First-principles data

Formula; Case; Method; Remark; Infrared intensity per cell for polarization perpendicular to the surface [km/mol]
hydroxylated α-cristobalite SiO2(101) (single silanols, 4.9 OH/nm²); "band of the Si-O stretch of OH bonded to Si (mixed with the motion of the slab's own bonds; bend of OH bonded to Si; the higher in wavenumber of 2 such; 2 modes per cell) at the reacting site before the step O-MoCl4* + SiH4 → O-MoHCl3* + SiH3Cl (earlier: MoCl5 binds at O-H and loses Cl as HCl), 1.6 nm² surface cell"; DFT-PBEsol; not checked against measurements; 130